DFT results

RPBE predicts that an ordered alloy with As on 1 of 16 Si sites in Si (Fd-3m) (neutral Si15As cell of symmetry F-43m) has a lattice constant a_avg expressed for the parent unit cell of 5.506 Å.
r2SCAN gives an ordered alloy with Y on 1 of 4 Al sites in aluminum nitride (P6_3mc, #186) (wurtzite structure, neutral Al3YN4 cell of symmetry P3m1, Y fills whole (0001) planes) a lattice constant a_avg expressed for the parent unit cell of 3.248 Å, a mean c lattice constant per host cell of 5.309 Å and a misfit volume per Y solute atom with respect to the pure host of 13.9 Å3.
RPBE predicts that an ordered alloy with Sc on 1 of 8 In sites in InP (F-43m) (neutral In7ScP8 cell of symmetry F-43m) has a lattice constant a_avg expressed for the parent unit cell of 6.016 Å.
PBEsol predicts that an ordered alloy with S on 1 of 8 As sites in gallium arsenide (F-43m, #216) (neutral Ga8As7S cell of symmetry F-43m) has a lattice constant a_avg expressed for the parent unit cell of 5.671 Å.
r2SCAN predicts that an ordered alloy with Sn on 1 of 8 Ge sites in germanium (Fd-3m, #227) (neutral Ge7Sn cell of symmetry P-43m) has a lattice constant a_avg expressed for the parent unit cell of 5.798 Å and a misfit volume per Sn solute atom with respect to the pure host of 11.6 Å3.
RPBE gives an ordered alloy with Si on 1 of 8 N sites in gallium nitride (P6_3mc, #186) (wurtzite structure, neutral Ga8N7Si cell of symmetry P3m1) a lattice constant a_avg expressed for the parent unit cell of 3.333 Å and a mean c lattice constant per host cell of 5.511 Å.
PBEsol predicts that an ordered alloy with Sn on 1 of 16 C sites in carbon (Fd-3m, #227) (neutral C15Sn cell of symmetry F-43m) has a lattice constant a_avg expressed for the parent unit cell of 3.802 Å.